Relaxed structures from a DFT study of an O vacancy near the interface of Hf0.5Zr0.5O2/SiO2 on Si(001)

They can include metastable forms and reference structures, such as a clean host or a free molecule. Learned potentials proposed many of the starting structures, and made any amorphous part.

A periodic cell (H4Hf17O129Si122Zr16, charge +1, net moment 1 μB), relaxed in r2SCAN:
288
Lattice="10.8885 0 0 0 10.8885 0 1.0861 -0.355 38.0228" pbc="T T T"
O 2.857 2.74 0.112
O 8.329 8.119 0.177
Si 4.037 3.864 0.283
Si 9.467 9.281 0.27
Si 1.601 1.739 0.41
Si 2.019 7.068 0.399
Si 4.116 9.402 0.42
Si 7.215 6.978 0.498
Si 7.52 1.809 0.579
Si 9.19 3.587 0.6
Si 2.837 0.065 1.614
Si 0.25 8.164 1.55
Si 8.492 0.03 1.722
Si 5.679 2.793 1.652
Si 3.042 5.472 1.726
Si 5.645 8.205 1.74
Si 0.113 2.775 1.845
Si 8.323 5.395 1.798
Si 4.278 1.392 2.979
Si 9.794 6.806 3.003
Si 1.54 9.547 3.003
Si 1.568 4.167 3.071
Si 4.357 6.815 3.132
Si 7.042 9.582 3.051
Si 9.796 1.308 3.195
Si 6.936 4.116 3.158
Si 5.637 0.039 4.386
Si 8.358 2.718 4.441
Si 2.936 2.751 4.381
Si 0.224 5.501 4.444
Si 2.923 8.201 4.388
Si 8.412 8.178 4.375
Si 0.267 -0.037 4.499
Si 5.658 5.479 4.539
Si 1.615 1.387 5.796
Si 6.989 1.376 5.785
Si 4.26 4.095 5.806
Si 9.741 4.105 5.779
Si 7.067 6.85 5.812
Si 1.577 6.859 5.787
Si 9.743 9.512 5.8
Si 4.293 9.556 5.769
Si 8.369 0.011 7.119
Si 0.221 2.742 7.139
Si 5.644 2.743 7.144
Si 2.918 5.485 7.14
Si 5.669 8.205 7.144
Si 2.959 0.031 7.167
Si 8.401 5.463 7.171
Si 0.213 8.173 7.169
Si 4.321 1.394 8.533
Si 9.723 1.375 8.483
Si 1.569 4.13 8.5
Si 7.005 4.097 8.505
Si 4.3 6.823 8.499
Si 9.752 6.822 8.546
Si 1.576 9.543 8.508
Si 7.034 9.562 8.512
Si 11.062 -0.006 9.84
Si 2.959 2.798 9.849
Si 5.7 0.04 9.879
Si 8.354 2.721 9.86
Si 5.653 5.46 9.87
Si 11.105 5.457 9.895
Si 2.955 8.193 9.866
Si 8.374 8.194 9.888
Si 1.564 1.396 11.09
Si 9.69 4.097 11.207
Si 1.59 6.835 11.232
Si 6.993 6.833 11.231
Si 4.356 9.551 11.208
Si 7.034 1.374 11.298
Si 4.321 4.121 11.285
Si 9.712 9.554 11.281
Si 2.969 0.1 12.418
Si 11.062 2.671 12.455
Si 2.968 5.529 12.622
Si 8.345 5.478 12.581
Si 5.682 8.197 12.641
Si 11.115 8.189 12.595
Si 8.336 -0.019 12.713
Si 5.683 2.745 12.669
Si 1.532 4.056 13.734
Si 1.671 9.623 13.769
Si 4.286 1.327 13.944
Si 9.734 6.828 13.945
Si 9.784 1.345 13.959
Si 7.019 4.142 14.037
Si 4.257 6.936 14.063
Si 7.003 9.5 14.164
Si 2.631 2.527 15.082
Si 10.938 5.2 15.092
Si 0.562 0.203 15.188
Si 8.726 2.998 15.214
Si 3.288 8.793 15.239
Si 5.856 5.784 15.321
Si 5.101 10.419 15.257
Si 8.236 7.865 15.462
O 1.577 1.405 15.643
O 9.849 4.103 15.725
O 7.061 6.782 15.8
H 0.84 5.836 16.171
O 3.073 3.334 16.429
O 8.144 2.246 16.552
O 11.205 10.27 16.597
H 5.375 -0.039 16.66
O 5.112 5.409 16.728
O 2.508 8.678 16.718
O 8.915 8.139 16.95
Si 1.292 9.376 17.552
Si 2.582 3.406 17.963
O 6.467 3.6 18.011
O 9.999 5.937 17.987
Si 7.842 2.751 18.052
O 1.053 3.996 18.069
Si 5.287 4.696 18.15
Si 9.786 7.536 18.181
O 11.236 8.25 18.238
O 2.652 1.931 18.608
O 9.216 3.488 18.566
Si 10.492 4.524 18.624
O 3.801 4.247 18.663
O 1.956 10.271 18.738
O 7.44 1.513 18.995
O 5.883 5.67 19.313
Si 2.035 0.784 19.54
O 9.012 7.787 19.623
O 11.412 1.284 19.905
O 6.586 10.105 20.045
O 10.751 4.806 20.199
Si 7.485 0.568 20.285
O 9.077 0.243 20.483
Si 6.347 5.281 20.812
O 2.886 0.628 20.912
Si 10.33 1.067 21.053
O 7.799 4.641 21.088
Si 9.227 8.058 21.205
Hf 5.949 8.836 21.38
O 5.253 4.25 21.46
O 6.332 6.743 21.545
O 10.479 8.951 21.535
O 7.05 1.253 21.679
Zr 9.718 4.514 21.781
O 3.173 5.819 21.8
O 9.983 2.45 21.892
O 4.04 8.28 22.016
O 7.879 8.647 22.026
O 9.353 6.654 22.083
O 2.861 3.192 22.236
Si 3.884 4.43 22.256
O 10.968 0.341 22.365
Si 2.963 7.207 22.589
O 5.346 10.336 22.631
O 1.421 7.569 22.724
Hf 3.164 1.073 22.802
O 11.278 4.747 23.163
Zr 11.51 9.38 23.182
Zr 7.621 6.697 23.35
O 2.522 10.016 23.34
Hf 6.582 0.899 23.573
O 4.901 1.994 23.623
O 1.596 1.835 23.767
O 6.483 5.064 23.835
O 3.872 4.636 23.919
Hf 10.434 1.617 23.982
O 8.421 2.011 24.036
O 8.867 4.918 23.965
O 5.936 7.684 24.086
Hf 1.869 3.85 24.198
O 3.442 7.241 24.22
Zr 4.451 9.254 24.215
Zr 10.44 6.03 24.742
O 8.854 7.526 24.799
O 10.627 10.654 24.768
O 6.29 10.185 24.919
Hf 5.101 5.967 25.033
O 3.743 0.334 25.113
Zr 7.534 3.655 25.063
O 11.023 3.139 25.317
O 1.46 5.659 25.37
O 6.59 1.714 25.581
Zr 4.56 2.252 25.78
O 2.709 3.068 25.955
O 5.623 4.062 25.974
Hf 2.312 7.3 26.201
O 3.817 8.798 26.178
O 6.796 6.284 26.323
O 3.858 6.029 26.624
O 9.863 6.006 26.628
O 8.669 9.758 26.574
Hf 8.367 7.598 26.831
O 1.286 9.079 26.848
Zr 6.861 10.636 26.813
O 1.481 0.782 26.894
Hf 10.566 10.453 26.852
O 8.039 3.758 26.961
Zr 3.068 10.503 26.999
O 9.956 1.477 27.09
Hf 0.955 2.724 27.227
O 4.727 0.916 27.4
O 6.585 8.783 27.617
Zr 6.546 4.931 27.938
O 9.996 7.907 28.112
O 7.311 1.138 28.235
O 1.991 6.872 28.176
O 10.42 3.923 28.261
O 2.267 3.75 28.418
Hf 8.905 2.503 28.463
O 4.932 3.666 28.48
Zr 3.442 5.42 28.64
O 8.065 6.188 28.584
Hf 9.982 5.846 28.846
O 5.285 6.389 28.939
O 10.633 10.326 28.913
O 2.746 9.729 28.96
Zr 0.837 8.499 29.079
Zr 5.632 1.886 29.271
O 0.915 1.849 29.411
O 7.32 3.474 29.461
Hf 5.823 8.327 29.462
O 5.434 10.458 29.677
O 3.752 1.491 29.949
O 11.101 6.904 30.202
O 9.268 1.869 30.345
Hf 2.349 2.919 30.311
O 2.96 5.045 30.495
O 7.422 8.197 30.46
Hf 3.645 10.35 30.594
Zr 10.89 0.474 30.678
O 9.556 4.682 30.793
O 4.438 8.463 30.948
O 11.76 9.346 30.983
O 5.834 2.53 31.313
Zr 7.923 3.251 31.503
O 1.979 0.856 31.663
O 1.035 3.671 31.722
Si 10.571 4.504 32.033
Si 7.727 8.396 32.036
O 7.08 4.957 32.148
O 3.472 3.315 32.192
O 2.406 7.188 32.333
O 9.185 7.827 32.3
Hf 11.174 7.85 32.264
O 9.883 0.121 32.388
O 7.48 9.947 32.391
Si 4.836 2.576 32.609
Zr 2.516 5.15 32.603
O 7.779 1.694 32.703
O 11.227 5.8 32.724
O 3.205 9.818 32.743
O 6.504 7.596 32.845
O 4.3 1.068 32.942
Si 8.401 0.245 33.027
Hf 4.065 7.939 33.041
Si 2.768 0.461 33.063
O 9.74 3.593 33.127
O 4.739 5.938 33.053
Si 6.388 5.945 33.194
O 5.453 3.303 33.927
O 11.205 8.731 34.023
O 1.945 0.772 34.377
O 2.441 5.219 34.546
O 8.244 0.066 34.641
O 7.206 5.837 34.593
Si 9.982 3.436 34.801
O 3.418 7.635 34.89
O 11.512 2.874 35.11
O 8.781 2.511 35.314
O 9.652 4.916 35.344
O 9.269 7.473 35.318
O 3.488 2.544 35.381
Si 1.961 1.951 35.512
Si 5.115 2.803 35.468
Si 10.755 8.16 35.465
O 6.196 1.573 35.614
Si 8.504 6.064 35.565
Si 2.451 6.487 35.561
Si 7.808 1.248 35.66
O 11.829 7.005 35.824
O 5.441 3.826 36.691
O 10.809 9.252 36.688
O 1.872 1.273 36.976
O 2.885 5.918 37.01
O 7.887 5.996 37.059
O 8.173 0.799 37.151
H 5.848 9.616 37.227
H 10.749 3.64 37.282
O 4.117 7.913 37.961

A periodic cell (H4Hf17O129Si122Zr16, charge +2), relaxed in r2SCAN:
288
Lattice="10.8885 0 0 0 10.8885 0 1.0861 -0.355 38.0228" pbc="T T T"
O 2.853 2.72 0.106
O 8.326 8.098 0.172
Si 4.031 3.845 0.294
Si 9.459 9.265 0.281
Si 1.599 1.718 0.417
Si 2.011 7.055 0.409
Si 4.111 9.383 0.427
Si 7.209 6.964 0.51
Si 7.51 1.786 0.583
Si 9.179 3.565 0.605
Si 2.832 0.044 1.622
Si 0.243 8.148 1.56
Si 8.482 0.011 1.73
Si 5.672 2.772 1.659
Si 3.032 5.454 1.732
Si 0.106 2.755 1.847
Si 8.316 5.375 1.802
Si 5.638 8.187 1.75
Si 4.272 1.372 2.986
Si 9.787 6.786 3.009
Si 1.534 9.529 3.015
Si 1.56 4.147 3.077
Si 4.349 6.796 3.14
Si 7.034 9.563 3.061
Si 9.79 1.289 3.2
Si 6.93 4.096 3.165
Si 5.63 0.021 4.395
Si 2.93 2.732 4.386
Si 8.353 2.699 4.449
Si 0.217 5.481 4.449
Si 2.916 8.181 4.399
Si 8.406 8.158 4.381
Si 5.65 5.459 4.546
Si 0.259 10.833 4.509
Si 1.61 1.369 5.803
Si 6.983 1.357 5.793
Si 4.253 4.074 5.813
Si 9.735 4.086 5.787
Si 1.569 6.836 5.795
Si 7.061 6.83 5.818
Si 4.288 9.538 5.777
Si 9.734 9.49 5.808
Si 8.36 -0.012 7.128
Si 0.217 2.725 7.146
Si 2.91 5.461 7.148
Si 2.955 0.014 7.175
Si 5.638 2.724 7.151
Si 8.396 5.445 7.178
Si 0.205 8.151 7.177
Si 5.665 8.186 7.152
Si 4.316 1.377 8.544
Si 9.72 1.351 8.484
Si 1.562 4.109 8.515
Si 7.002 4.077 8.511
Si 4.294 6.802 8.5
Si 1.571 9.523 8.51
Si 7.025 9.543 8.527
Si 9.744 6.802 8.558
Si 11.059 -0.027 9.843
Si 5.689 0.021 9.895
Si 8.353 2.697 9.858
Si 2.954 2.777 9.866
Si 5.647 5.442 9.871
Si 11.099 5.44 9.91
Si 2.95 8.171 9.864
Si 8.369 8.176 9.903
Si 1.561 1.364 11.102
Si 9.686 4.066 11.211
Si 1.589 6.824 11.24
Si 6.979 6.813 11.238
Si 4.338 9.527 11.216
Si 7.038 1.357 11.302
Si 4.32 4.109 11.292
Si 9.716 9.536 11.291
Si 2.946 0.056 12.444
Si 11.067 2.645 12.464
Si 8.329 5.444 12.573
Si 2.97 5.525 12.631
Si 5.667 8.185 12.649
Si 11.12 8.176 12.612
Si 8.344 -0.035 12.719
Si 5.686 2.729 12.666
Si 1.543 4.037 13.73
Si 1.653 9.599 13.847
Si 4.296 1.295 13.923
Si 9.727 6.792 13.916
Si 9.79 1.324 13.978
Si 7.006 4.126 14.049
Si 4.239 6.942 14.088
Si 7.003 9.484 14.157
Si 2.662 2.506 15.054
Si 10.942 5.18 15.074
Si 8.73 2.987 15.205
Si 0.566 0.214 15.255
Si 5.842 5.783 15.32
Si 3.304 8.815 15.312
Si 5.124 10.421 15.271
Si 8.233 7.831 15.417
O 1.596 1.417 15.668
O 9.861 4.084 15.727
O 7.061 6.763 15.807
H 0.854 5.83 16.14
O 3.174 3.28 16.405
O 8.163 2.23 16.55
H 5.405 -0.013 16.666
O 5.072 5.449 16.733
O 11.254 10.36 16.741
O 8.96 8.104 16.887
O 2.571 8.794 16.853
Si 1.274 9.366 17.638
Si 2.661 3.36 17.919
O 10.047 5.875 17.93
Si 7.875 2.784 18.03
O 6.566 3.725 17.957
O 1.124 3.916 18.019
Si 5.317 4.729 18.137
Si 9.781 7.463 18.121
O 11.235 8.188 18.236
O 2.744 1.854 18.579
O 9.287 3.438 18.561
Si 10.564 4.471 18.568
O 3.863 4.178 18.666
O 7.365 1.603 18.993
O 1.8 10.172 19.049
O 5.856 5.711 19.32
Si 1.994 0.859 19.548
O 8.95 7.679 19.536
O 11.396 1.438 19.837
O 6.636 10.141 19.983
O 10.866 4.787 20.132
Si 7.49 0.627 20.247
O 9.091 0.32 20.373
Si 6.417 5.317 20.781
O 2.689 0.551 21.011
Si 10.311 1.143 20.99
O 7.88 4.687 20.991
Si 9.298 8.06 21.077
O 10.576 8.995 21.053
Hf 6.079 8.865 21.328
O 5.369 4.253 21.473
O 6.437 6.776 21.521
Zr 1.458 9.636 21.585
O 7.085 1.269 21.667
Zr 9.791 4.58 21.699
O 3.297 5.817 21.683
O 4.115 8.337 21.705
O 9.939 2.481 21.849
O 9.461 6.704 22.012
O 8.027 8.687 21.974
O 11.04 0.344 22.233
O 2.928 3.223 22.243
Si 3.981 4.447 22.227
O 1.621 7.763 22.197
Si 3.115 7.247 22.381
O 5.474 10.328 22.597
Hf 3.197 1.197 23.005
O 11.3 4.687 23.121
O 2.69 10.077 23.217
Zr 7.748 6.763 23.311
Hf 6.595 0.947 23.565
O 4.963 2.081 23.599
O 1.575 1.961 23.841
O 8.848 4.814 23.843
O 6.522 5.196 23.803
Hf 10.425 1.708 23.875
O 3.904 4.753 23.869
O 8.378 2.053 24.018
O 3.469 7.357 24.03
O 6.005 7.773 24.003
Zr 4.495 9.33 24.146
Hf 1.948 3.968 24.179
O 10.419 0.07 24.821
O 8.963 7.303 24.895
O 6.255 10.25 24.939
Zr 7.442 3.654 24.99
Zr 10.317 5.588 24.999
Hf 5.145 6.088 24.977
O 3.702 0.499 25.088
O 1.421 5.926 25.152
O 10.976 3.447 25.389
O 6.537 1.769 25.623
O 2.704 3.182 25.945
O 5.598 4.171 25.882
Zr 4.59 2.36 26.075
Hf 2.338 7.387 26.14
O 3.815 8.852 26.079
O 6.748 6.346 26.344
O 3.813 6.086 26.546
O 8.664 9.703 26.59
O 1.201 9.092 26.716
Hf 10.533 10.55 26.747
Zr 6.841 10.609 26.832
O 1.489 0.856 26.877
O 8.031 3.799 26.878
O 9.897 5.95 26.855
Hf 8.361 7.583 26.904
Zr 3.028 10.528 26.947
O 9.984 1.574 27.142
Hf 0.926 2.775 27.268
O 4.763 0.729 27.432
O 6.551 8.772 27.647
Zr 6.5 4.899 27.88
O 4.989 3.329 28.134
O 1.979 6.959 28.109
O 7.342 1.094 28.246
O 9.898 7.898 28.247
O 2.29 3.777 28.418
O 10.4 3.944 28.368
Hf 8.863 2.55 28.462
Zr 3.324 5.516 28.613
O 7.973 6.166 28.603
O 5.22 6.305 28.902
O 2.717 9.732 28.879
O 10.622 10.363 28.875
Hf 9.901 5.849 29
Zr 11.66 8.54 29.058
Zr 5.655 1.755 29.318
O 0.932 1.879 29.406
O 7.257 3.489 29.446
Hf 5.779 8.276 29.475
O 5.421 10.428 29.751
O 3.735 1.47 29.929
O 11.163 6.904 30.216
O 9.256 1.917 30.332
Hf 2.362 2.927 30.327
O 3.013 5.045 30.473
O 7.368 8.154 30.476
Zr 10.87 0.501 30.644
Hf 3.57 10.32 30.567
O 9.514 4.724 30.861
O 4.353 8.417 30.899
O 0.888 9.37 30.954
O 5.805 2.537 31.31
Zr 7.894 3.264 31.513
O 1.97 0.873 31.651
O 1.027 3.721 31.695
Si 7.715 8.39 32.042
Si 10.561 4.521 32.078
O 3.455 3.317 32.2
O 7.049 4.964 32.151
O 9.867 0.127 32.348
O 2.395 7.2 32.348
O 9.187 7.831 32.258
Hf 11.182 7.872 32.272
O 7.476 9.945 32.372
Si 4.822 2.58 32.624
Zr 2.515 5.167 32.613
O 7.764 1.691 32.679
O 3.193 9.825 32.712
O 11.216 5.823 32.755
O 6.492 7.604 32.865
Si 8.394 0.245 33.013
O 4.29 1.073 32.951
Si 2.76 0.471 33.056
O 9.745 3.582 33.148
O 4.721 5.95 33.053
Hf 4.055 7.95 33.059
Si 6.37 5.948 33.212
O 5.445 3.309 33.932
O 11.179 8.747 34.023
O 1.933 0.767 34.368
O 2.442 5.219 34.543
O 8.243 0.068 34.623
O 7.196 5.828 34.598
Si 9.98 3.427 34.829
O 3.406 7.636 34.889
O 11.511 2.866 35.121
O 8.772 2.501 35.317
O 9.254 7.467 35.306
O 3.483 2.533 35.375
O 9.644 4.911 35.354
Si 1.959 1.936 35.521
Si 5.11 2.793 35.478
Si 10.736 8.161 35.468
O 6.191 1.561 35.6
Si 8.494 6.058 35.577
Si 2.438 6.485 35.569
Si 7.801 1.235 35.663
O 11.815 7.002 35.796
O 5.438 3.812 36.698
O 10.799 9.241 36.694
O 1.875 1.247 36.975
O 2.866 5.913 37.011
O 8.165 0.778 37.148
O 7.874 5.99 37.065
H 5.843 9.598 37.234
H 10.731 3.616 37.283
O 4.113 7.893 37.96

A periodic cell (H4Hf17O129Si122Zr16), relaxed in r2SCAN:
288
Lattice="10.8885 0 0 0 10.8885 0 1.0861 -0.355 38.0228" pbc="T T T"
O 2.858 2.737 0.138
O 8.324 8.119 0.197
Si 4.037 3.862 0.285
Si 9.467 9.275 0.264
Si 1.597 1.738 0.412
Si 2.014 7.057 0.383
Si 4.113 9.396 0.42
Si 7.21 6.973 0.496
Si 7.517 1.804 0.567
Si 9.189 3.584 0.601
Si 0.248 8.154 1.544
Si 2.833 0.059 1.613
Si 8.489 0.026 1.716
Si 5.679 2.787 1.651
Si 3.036 5.468 1.724
Si 5.641 8.199 1.743
Si 8.318 5.389 1.798
Si 0.108 2.769 1.851
Si 4.277 1.385 2.977
Si 9.792 6.8 3
Si 1.536 9.537 3
Si 7.04 9.578 3.048
Si 1.566 4.162 3.072
Si 4.35 6.809 3.131
Si 9.79 1.301 3.195
Si 6.933 4.108 3.159
Si 5.634 0.032 4.386
Si 2.934 2.743 4.379
Si 8.354 2.711 4.443
Si 0.22 5.494 4.444
Si 2.918 8.194 4.389
Si 8.409 8.171 4.372
Si 5.652 5.471 4.537
Si 0.262 10.842 4.496
Si 1.611 1.377 5.793
Si 6.985 1.367 5.786
Si 4.256 4.086 5.806
Si 9.737 4.096 5.78
Si 7.063 6.841 5.809
Si 1.573 6.85 5.787
Si 4.289 9.548 5.768
Si 9.739 9.503 5.8
Si 8.365 0 7.12
Si 0.217 2.732 7.138
Si 5.639 2.734 7.145
Si 2.913 5.475 7.141
Si 5.665 8.195 7.144
Si 2.955 0.022 7.166
Si 8.396 5.454 7.17
Si 0.209 8.163 7.17
Si 4.316 1.384 8.533
Si 9.719 1.364 8.484
Si 1.564 4.119 8.5
Si 7.002 4.086 8.506
Si 4.297 6.813 8.5
Si 9.747 6.811 8.546
Si 1.572 9.533 8.508
Si 7.03 9.551 8.513
Si 11.058 -0.017 9.841
Si 2.955 2.787 9.849
Si 5.695 0.028 9.879
Si 8.35 2.71 9.862
Si 5.649 5.449 9.872
Si 11.099 5.445 9.896
Si 2.951 8.182 9.866
Si 8.369 8.181 9.889
Si 1.56 1.384 11.09
Si 9.685 4.085 11.21
Si 1.585 6.822 11.231
Si 6.99 6.819 11.234
Si 4.352 9.54 11.209
Si 7.028 1.362 11.3
Si 4.317 4.108 11.286
Si 9.707 9.54 11.281
Si 2.965 0.087 12.418
Si 11.059 2.657 12.456
Si 2.964 5.516 12.621
Si 8.338 5.462 12.588
Si 5.679 8.185 12.642
Si 11.109 8.175 12.594
Si 8.33 -0.035 12.712
Si 5.678 2.732 12.673
Si 1.53 4.043 13.735
Si 1.666 9.608 13.765
Si 4.28 1.313 13.947
Si 9.73 6.815 13.947
Si 9.78 1.327 13.956
Si 7.011 4.125 14.047
Si 4.253 6.923 14.061
Si 6.999 9.484 14.168
Si 2.625 2.514 15.088
Si 10.936 5.186 15.094
Si 0.556 0.182 15.188
Si 8.721 2.974 15.217
Si 3.28 8.776 15.239
Si 5.845 5.769 15.33
Si 5.095 10.403 15.258
Si 8.235 7.849 15.472
O 1.567 1.388 15.629
O 9.844 4.086 15.704
O 7.055 6.767 15.791
H 0.84 5.82 16.17
O 3.059 3.314 16.435
O 8.153 2.211 16.547
O 11.203 10.249 16.591
H 5.37 -0.052 16.659
O 5.091 5.412 16.731
O 2.495 8.652 16.707
O 8.913 8.12 16.951
Si 1.289 9.36 17.559
O 6.463 3.587 17.94
Si 7.837 2.739 18.046
Si 2.572 3.383 17.978
O 10.006 5.923 17.977
O 1.047 3.981 18.069
Si 5.285 4.675 18.148
Si 9.78 7.516 18.195
O 11.229 8.238 18.236
O 9.211 3.483 18.537
O 2.643 1.908 18.614
Si 10.487 4.513 18.642
O 3.801 4.223 18.658
O 1.973 10.256 18.721
O 7.415 1.521 18.997
O 5.892 5.628 19.309
Si 2.045 0.755 19.56
O 8.998 7.763 19.621
O 11.422 1.235 19.925
O 6.592 10.1 20.019
O 10.74 4.793 20.207
Si 7.487 0.56 20.281
O 9.08 0.24 20.445
Si 6.362 5.252 20.816
O 2.909 0.593 20.913
Si 10.332 1.026 21.074
O 7.816 4.608 21.058
Si 9.22 8.039 21.211
Hf 5.969 8.832 21.371
O 5.291 4.195 21.465
O 6.348 6.72 21.526
O 10.453 8.95 21.521
O 7.061 1.235 21.678
O 3.259 5.782 21.743
Zr 9.715 4.491 21.812
O 9.993 2.432 21.876
O 4.087 8.268 21.947
O 7.879 8.634 22.029
O 9.348 6.638 22.082
O 2.875 3.162 22.214
Si 3.912 4.387 22.25
O 10.928 0.292 22.393
O 1.488 7.587 22.429
Si 3.008 7.186 22.49
O 5.358 10.328 22.622
Hf 3.163 1.051 22.818
O 11.289 4.763 23.156
Zr 11.547 9.26 23.174
O 2.543 9.982 23.34
Zr 7.614 6.681 23.356
Hf 6.583 0.889 23.577
O 4.904 1.985 23.619
O 1.588 1.823 23.744
O 6.466 5.056 23.846
O 3.864 4.609 23.91
O 8.858 4.921 23.937
Hf 10.43 1.58 23.982
O 8.414 2.013 24.025
O 3.4 7.219 24.143
O 5.899 7.668 24.07
Hf 1.856 3.842 24.194
Zr 4.435 9.231 24.19
Zr 10.467 6.077 24.738
O 10.634 -0.224 24.8
O 8.761 7.517 24.815
O 6.271 10.182 24.921
Hf 5.061 5.968 25.029
O 3.728 0.349 25.107
Zr 7.535 3.661 25.05
O 11.018 3.101 25.309
O 1.44 5.588 25.396
O 6.591 1.713 25.581
Zr 4.556 2.254 25.777
O 2.703 3.047 25.948
O 5.613 4.064 25.977
Hf 2.204 7.341 26.121
O 3.757 8.792 26.124
O 6.744 6.307 26.346
O 3.801 6.047 26.59
O 9.861 6.053 26.631
O 8.643 9.767 26.583
Zr 6.841 -0.235 26.809
Hf 8.345 7.608 26.825
Hf 10.551 10.436 26.837
O 1.476 0.789 26.918
O 1.291 9.116 26.921
O 8.026 3.773 26.957
Zr 3.054 10.5 26.982
O 9.95 1.473 27.113
Hf 0.94 2.726 27.206
O 4.727 0.912 27.401
O 6.542 8.808 27.623
Zr 6.521 4.946 27.931
O 1.893 6.853 28.128
O 9.969 7.948 28.129
O 7.301 1.154 28.237
O 10.412 3.939 28.252
Hf 8.896 2.523 28.45
O 2.258 3.758 28.398
O 4.917 3.669 28.481
Zr 3.385 5.459 28.576
O 8.061 6.182 28.584
Hf 9.99 5.877 28.814
O 5.242 6.409 28.926
O 10.631 10.347 28.933
O 2.778 9.717 28.962
Zr 0.834 8.524 29.071
Zr 5.624 1.899 29.263
O 0.913 1.874 29.43
O 7.305 3.483 29.465
Hf 5.798 8.337 29.458
O 5.429 10.474 29.706
O 3.744 1.505 29.957
O 11.083 6.934 30.213
O 9.258 1.888 30.345
Hf 2.356 2.95 30.289
O 2.929 5.082 30.466
O 7.4 8.195 30.458
Hf 3.635 10.366 30.596
Zr 10.89 0.496 30.67
O 9.555 4.686 30.8
O 4.436 8.476 30.971
O 0.9 9.368 30.99
O 5.839 2.536 31.322
Zr 7.924 3.263 31.483
O 1.984 0.87 31.679
O 1.046 3.687 31.726
Si 10.577 4.515 32.03
Si 7.718 8.418 32.026
O 3.487 3.353 32.174
O 7.086 4.972 32.154
Hf 11.168 7.868 32.237
O 2.403 7.216 32.339
O 9.178 7.862 32.304
O 9.882 0.13 32.391
O 7.468 9.971 32.378
Si 4.838 2.603 32.607
Zr 2.515 5.177 32.566
O 7.788 1.72 32.719
O 11.225 5.818 32.719
O 3.223 9.842 32.771
O 6.509 7.617 32.858
Si 8.399 0.261 33.014
O 4.293 1.11 32.981
O 4.742 5.958 33.048
Hf 4.067 7.959 33.035
Si 2.771 0.482 33.072
O 9.759 3.604 33.139
Si 6.389 5.964 33.188
O 5.447 3.331 33.934
O 11.209 8.729 34.023
O 1.944 0.786 34.391
O 2.44 5.223 34.527
O 8.238 0.073 34.635
O 7.2 5.848 34.598
Si 9.986 3.446 34.8
O 3.421 7.641 34.899
O 11.512 2.888 35.138
O 8.792 2.517 35.329
O 9.27 7.476 35.333
O 3.488 2.558 35.41
O 9.648 4.92 35.361
Si 1.962 1.964 35.517
Si 5.115 2.818 35.463
Si 2.453 6.485 35.541
Si 10.763 8.156 35.455
Si 7.809 1.257 35.647
O 6.198 1.591 35.619
Si 8.5 6.069 35.561
O 11.833 7.005 35.836
O 5.44 3.83 36.703
O 10.809 9.246 36.69
O 1.87 1.28 36.985
O 2.887 5.91 36.998
O 8.166 0.798 37.145
O 7.881 6 37.062
H 5.848 9.612 37.233
H 10.761 3.648 37.293
O 4.115 7.907 37.968
